DFT results

[HSE12s] Mo3ScCo8 (C2), far pair: density of states within about 0.4 eV of the Fermi energy = 0.422 states/eV per atom, spin polarisation near the Fermi level = 18.94 %, M_tot per cell = 32.09 μB, largest local spin magnetic moment μ_spin = 2.432 μB
[hybrid DFT (HSE06)] tetragonal Zn2Co2Cr (I4/mmm, No. 139), Mn-for-Cr substitution (Mn_{Cr}), 1 out of 5 (remark: doubtful: the cells may differ in a second way, such as a distortion that only some of them made, so their differences needn't come from the stated change): density of states within about 0.4 eV of the Fermi energy = 0.406 states/eV per atom
[PET-OMat-S (machine-learned potential)] rhombohedral RuLaBa2O6 (R-3, No. 148), Rb-for-Ba substitution (Rb_{Ba}), 1 out of 6 (remark: not the ground state): substitution energy = 2.98 eV
[DFT (r2SCAN)] tetragonal Mg2SeTe (I-42d, No. 122), (110) surface plane, slab thickness = 17.5 Å: E_vac − E_CBM = 3.09 eV
[optB88-vdW] monoclinic Ag4Mg7Ca3 (C2/m, No. 12), neutral Mg interstitial (Mg_{i}), 42-atom host supercell, chemical potentials taken from the elemental phases (remark: doubtful: it includes the strain energy of another functional's geometry): ΔEf = 0.67 eV
[PET-OMAD-S+D3(BJ) (machine-learned potential)] trigonal Pt2Hf3S3Se7 (P3m1, No. 156), neutral Hf vacancy (V_{Hf}) (site 1 of 3), 45-atom host supercell, chemical potentials taken from the elemental phases: ΔEf = 6.39 eV
[DFT-PBEsol] monoclinic GaInFe4Y4 (C2/m, No. 12): mean atomic volume = 19.4 Å3/atom
[DFT-PBEsol] La2CaTe3, film, in (10-10) orientation,, slab thickness ca. 12 Å, Miller indices {211} referred to the underlying cubic lattice: theoretical Eg = 0.00 eV
[PBEsol+DMFT] monoclinic GaAl9Mn3 (Cc, No. 9), dopants on mutually distant sites: largest long-lived d-shell local moment in the paramagnetic state = 1.131 μB, largest instantaneous d-electron local moment = 2.201 μB
[hybrid DFT (HSE06)] tetragonal In5PAs2Sb2 (I-4m2, No. 119): theoretical Eg = 0.29 eV
[PET-OMat-S (machine-learned potential)] Ba4Au5Ge3 (Cm), neutral Ba vacancy (next to 6 Au, 1 Ba and 6 Ge), 36-atom cell, from the pure elements: ΔEf = 2.37 eV
[DFT (r2SCAN)] trigonal Al3InAs3Sb (P3m1, No. 156), (11-20) surface plane, slab thickness = 6.2 Å: E_vac − E_CBM = 4.35 eV
[optB86b-vdW] tetragonal PbLi2GeSe4 (I-42m, No. 121): electron band mass = 0.34 m₀
[hybrid DFT (HSE06)] rhombohedral In2Zn3Se6 (R3, No. 146), Zr-for-In substitution (Zr_{In}) (site 2 of 2), 1 out of 6 (remark: doubtful: it includes the strain energy of another functional's geometry): substitution energy = -0.43 eV
[PET-OMat-S (machine-learned potential)] Nb7Au (P4/mmm), neutral Au vacancy, 32-atom cell, Au-rich: ΔEf = 2.73 eV
[sX-LDA] monoclinic BaTeO4 (P21/c, No. 14), (001) surface plane, slab thickness = 20.3 Å: theoretical Eg = 4.06 eV
[DFT-PBEsol] hexagonal Y4ZnC2Bi (P-6m2, No. 187), (11-20) surface plane, slab thickness = 3.6 Å: surface energy per unit area = 1.00 J m⁻²
[DFT (r2SCAN)] monoclinic SrCO3 (P21/m, No. 11), (010) surface plane, slab thickness = 10.1 Å: surface energy per unit area = 0.78 J m⁻²
[SevenNet-l3i5 (machine-learned potential)] hexagonal Hf3C (P6322, No. 182): C44 = 44.40 GPa, Poisson's ratio from the Hill-averaged bulk and shear moduli = 0.337, vL (polycrystal) = 3.550 km/s, transverse wave speed cT in a polycrystalline solid = 1.759 km/s, Debye temperature ΘD from the average sound velocity = 224.4 K
[DFT (r2SCAN)] Ca3Hf2TaN6 (C2/m), Zr substituting for Hf, 1 in 6: density of states within about 0.4 eV of the Fermi energy = 0.157 states/eV per atom
[SOGGA] Ga4NP2Sb (P3m1), (11-20) surface, 3.8 Å film (remark: doubtful: it includes the strain energy of another functional's geometry): surface energy per unit area = 0.28 J m⁻²
[DFT (r2SCAN)] orthorhombic PdV7Nb (Imm2, No. 44): density of states within about 0.4 eV of the Fermi energy = 1.031 states/eV per atom, enthalpy of mixing ΔH_mix from the I4/mmm end members Nb8Pd and V8Pd = 16.40 meV per atom
[DFT (r2SCAN)] tetragonal Al4Ni3Rh (P4/mmm, No. 123), Pd-for-Rh substitution (Pd_{Rh}), 1 out of 4: density of states within about 0.4 eV of the Fermi energy = 0.420 states/eV per atom
[DFT (r2SCAN)] SrCuGaSi2 (I-4m2): a = 4.288 Å, lattice constant c = 10.02 Å